Simulation summary

formula  system  theory  remark  result
P21/c HfO2 with Se substituting for 1.56% of the anions  Hf32O63Se cell at its equilibrium lattice parameters  HSE06  not checked against measurements  theoretical Eg (counting any defect levels) 4.33 eV
wurtzite GaN with 8.33% Ca and 4.17% Nb on the cation sublattice  σ = 0, Ga42Ca4Nb2N48 SQS (one configuration), homogeneous P reversal, wurtzite → h-BN-like → inverted wurtzite  HSE06 on r2SCAN+rVV10 geometries  -  theoretical Eg (at the transition state) 2.52 eV
Sn-doped antipolar orthorhombic Pbca Hf0.5Zr0.5O2 with 6.25% of the cation sites occupied by Sn  coherent with the (111) plane of the polar phase at 0% biaxial strain, in its own most stable orientation, one SQS supercell (Hf15Zr15Sn2O64)  HSE06 on r2SCAN+rVV10 geometries  not checked against measurements  theoretical Eg (counting any defect levels) 5.43 eV
antipolar Pbca-Hf0.5Zr0.5O2 with 9.38% of the host cations replaced by scandium and 9.38% by phosphorus  σ = 0, single SQS configuration, Hf13Zr13Sc3P3O64  r2SCAN+rVV10  not checked against measurements  theoretical Eg (counting any defect levels) 4.02 eV